DFT results

| crystal | symmetry | system | theory | heat-carrier mean free path (median) [nm] | κ-weighted median phonon speed [km/s] | median phonon scattering time for heat-carrying modes [ps] |
|---|---|---|---|---|---|---|
| Co23B6 | Fm-3m | at 300 K | r²SCAN | 30 | 3.0 | 11 |
| NiNb2O6 | No. 150 | calculated at 300 K | r²SCAN+U | 33 | 3.4 | 8.7 |
| BaGeS2 | No. 14 | calculated at 300 K | r²SCAN+rVV10 | 5.6 | 1.5 | 3.8 |
| TiMnCoSn | No. 216 | calculated at 600 K | r²SCAN | 5.8 | 2.3 | 2.3 |
| chalcopyrite InGaP2 | I-42d | at 600 K | r²SCAN | 190 | 2.7 | 63 |
| SrCaMgAs2 | No. 36 | calculated at 300 K | r²SCAN+rVV10 | 26 | 2.4 | 9.1 |
| Nd2AlO3N | No. 107 | calculated at 300 K | r²SCAN | 39 | 3.6 | 11 |
| FeGeF6 | No. 2 | calculated at 300 K | r²SCAN+U | 14 | 2.7 | 5.0 |
| FeAsP | Pmn21 | at 600 K | r²SCAN | 27 | 3.4 | 7.7 |
| delta-BiB3O6 | - | calculated at 600 K | r²SCAN | 3.0 | 2.2 | 1.2 |
| SrCaZnBi2 | Cmc21 | at 600 K | r²SCAN+rVV10 | 10 | 1.7 | 6.6 |
| Ba2Y3Si2O8F5 | Pba2 | at 300 K | r²SCAN | 23 | 2.5 | 9.3 |
| BiGaAl2S6 | No. 15 | calculated at 300 K | r²SCAN+rVV10 | 9.4 | 1.6 | 8.0 |
| Y2ScN3 | No. 164 | calculated at 600 K | r²SCAN | 7.3 | 4.0 | 1.9 |
| Y2HfS5 | Pnma | at 300 K | r²SCAN | 38 | 2.8 | 13 |
| Ca2TeO5 | C2/c | at 600 K | r²SCAN | 10 | 3.3 | 2.4 |